Computed values

| Formula | Space group | Functional | Result |
|---|---|---|---|
| YVB4 | Pbam, #55 | DFT-r2SCAN | 4d orbital population per Y atom (occupied states) 2.1; occupied Y 4d band centre relative to EF -3.55 eV; 3d orbital population per V atom (occupied states) 3.8; occupied V 3d band centre relative to EF -2.21 eV; 2p orbital population per B atom (occupied states) 2.5; occupied B 2p band centre relative to EF -4.07 eV |
| CsCaHfF7 | Cmcm | DFT-r2SCAN | 5p orbital population per Cs atom (occupied states) 6.0; centre of gravity of the occupied Cs 5p states with respect to the top of the valence band -4.14 eV; 5d orbital population per Hf atom (occupied states) 1.4; centre of gravity of the occupied Hf 5d states with respect to the top of the valence band -2.77 eV; 2p orbital population per F atom (occupied states) 5.7; centre of gravity of the occupied F 2p states with respect to the top of the valence band -1.66 eV |